Within EAM (force field), L12 AgPt3 (Pm-3m) (biaxial ε∥ = +1%, (110) plane) is found to have a lowest optical phonon frequency at Γ (imaginary shown as negative) of 96.29 cm-1.
Within DFT-PBE, In3PAs2 (P3m1) (-2% [0001] uniaxial strain) is found to have a lowest optical phonon frequency at Γ (imaginary shown as negative) of 35.85 cm-1.
Within DFT-PBEsol, PbCa3Se4 (Pmmm) is found to have a lowest optical phonon frequency at Γ (imaginary shown as negative) of 55.28 cm-1.
B20 cobalt monosilicide was studied in DFT-PBE, where its lowest optical phonon frequency at Γ (imaginary shown as negative) equals 176.2 cm-1.
ordered Sn0.25Si0.75O2 (R3m) was studied in MACE-MPA-0 (machine-learned potential), where its lowest optical phonon frequency at Γ (imaginary shown as negative) equals -211.4 cm-1.
Sn6Fe3Mo3Zr (Cmm2) was studied in PET-OMat-S (machine-learned potential), where its lowest optical phonon frequency at Γ (imaginary shown as negative) equals 54.16 cm-1.
ScTaO4 (P-4m2) was studied in DFT (LDA), where its lowest optical phonon frequency at Γ (imaginary shown as negative) equals -118.9 cm-1.
Within DFT-PBE, chromium tantalate (Cmmm) (biaxial ε∥ = -3%, (001) plane) is found to have a lowest optical phonon frequency at Γ (imaginary shown as negative) of -42.56 cm-1.
CdZn3SeTe3 (Pmm2) was studied in MACE-MPA-0 (machine-learned potential), where its lowest optical phonon frequency at Γ (imaginary shown as negative) equals 44.07 cm-1.
AuPd2 (Immm) (+6.75% shear, axes [100] and [010]) was studied in PET-MAD-S 1.6 (machine-learned potential), where its lowest optical phonon frequency at Γ (imaginary shown as negative) equals 95.07 cm-1.
Within GFN1-xTB (tight binding), Ga7N6As (R3m) is found to have a lowest optical phonon frequency at Γ (imaginary shown as negative) of 29.49 cm-1.
wurtzite boron arsenide was studied in revPBE+D3(BJ), where its lowest optical phonon frequency at Γ (imaginary shown as negative) equals 133.7 cm-1.
Within PET-OMat-S (machine-learned potential), SnGe3Te4 (R-3m) is found to have a lowest optical phonon frequency at Γ (imaginary shown as negative) of -81.41 cm-1.
Within DFT-PBEsol, Sn3ZrS8 (R-3m) (biaxial ε∥ = +1.5%, (0001) plane) is found to have a lowest optical phonon frequency at Γ (imaginary shown as negative) of -28.25 cm-1.
A freestanding sheet of BiSbSeTe2 (+0.5% in-plane biaxial strain) was studied in PET-OMat-S (machine-learned potential), where its lowest optical phonon frequency at Γ (imaginary shown as negative) equals 39.16 cm-1.
Within PET-MAD-S 1.6+D3(BJ) (machine-learned potential), platinum(IV) sulfide (P-3m1) (remark: doubtful: it relaxed to a cell whose proportions differ from the given one's by over 8%) is found to have a lowest optical phonon frequency at Γ (imaginary shown as negative) of 304.1 cm-1.
Within DFT-PBEsol, ordered Hf0.5Ti0.5O2 (I-4m2) (biaxial ε∥ = -0.8%, (001) plane) (remark: doubtful) is found to have a lowest optical phonon frequency at Γ (imaginary shown as negative) of -84.01 cm-1.
Within SevenNet-0 (machine-learned potential), Ga2InAs3 (Imm2) (under uniaxial strain of +4.5% in the [001] direction, other dimensions fixed) is found to have a lowest optical phonon frequency at Γ (imaginary shown as negative) of 63.69 cm-1.
yttrium lithium fluoride (R-3m) was studied in PET-MAD-S 1.6 (machine-learned potential), where its lowest optical phonon frequency at Γ (imaginary shown as negative) equals -180.6 cm-1.
Within optB88-vdW, ordered Hg0.25Cd0.75S0.75Se0.25 (P3m1) is found to have a lowest optical phonon frequency at Γ (imaginary shown as negative) of 25.31 cm-1.
Hf2CsP2 (I4/mmm) was studied in DFT-PBE, where its lowest optical phonon frequency at Γ (imaginary shown as negative) equals 33.63 cm-1.
Within SevenNet-l3i5 (machine-learned potential), CuAsO (Pnma) is found to have a lowest optical phonon frequency at Γ (imaginary shown as negative) of 26.84 cm-1.
Within PBEsol+D3, AlN (P63/mmc) (+1.5% uniaxial strain along [11-20], other dimensions held) is found to have a lowest optical phonon frequency at Γ (imaginary shown as negative) of 180.9 cm-1.
BiAgCl4 (C2/m) was studied in PET-MAD-S 1.6+D3(BJ) (machine-learned potential), where its lowest optical phonon frequency at Γ (imaginary shown as negative) equals 28.55 cm-1.
Sn2Ge7Si (R3m) was studied in MACE-MPA-0 (machine-learned potential), where its lowest optical phonon frequency at Γ (imaginary shown as negative) equals 33.41 cm-1.
Ge2SiN4 (Cc) (under uniaxial strain of -3% in the [010] direction, other dimensions fixed) was studied in DFT-r2SCAN, where its lowest optical phonon frequency at Γ (imaginary shown as negative) equals 170.2 cm-1, its relative permittivity εr (electronic contribution, averaged over directions) equals 4.880 and its mean long-wavelength refractive index equals 2.209.
Within PET-MAD-S 1.6 (machine-learned potential), Ge3Sn2Te5 (C2/m) is found to have a lowest optical phonon frequency at Γ (imaginary shown as negative) of -89.15 cm-1.
HfSi5C6 (P3m1) was studied in PET-MAD-S 1.6 (machine-learned potential), where its lowest optical phonon frequency at Γ (imaginary shown as negative) equals 45.28 cm-1.
Within revPBE, Zn2Ag2Sr (I4/mmm) (remark: doubtful: it relaxed to a cell whose proportions differ from the given one's by over 8%) is found to have a lowest optical phonon frequency at Γ (imaginary shown as negative) of 49.97 cm-1.
ordered BaHg0.5Zn0.5O2 (P4/mmm) (biaxial ε∥ = -1%, (001) plane) was studied in MACE-MPA-0 (machine-learned potential), where its lowest optical phonon frequency at Γ (imaginary shown as negative) equals 48.82 cm-1.
Within SevenNet-l3i5 (machine-learned potential), GeZrN2 (R-3m) is found to have a lowest optical phonon frequency at Γ (imaginary shown as negative) of -156.2 cm-1.
Within PET-OMat-S (machine-learned potential), Ag3Cu3Sn2 (R3m) is found to have a lowest optical phonon frequency at Γ (imaginary shown as negative) of 34.44 cm-1.